Calculated properties

With B3PW91, we obtain for HgPbSTe [R3m] a V/N of 36 Å3/atom.
Calculations on NbKN$_2$ [No. 227] with mBEEF yield a V/N of 21 Å3/atom.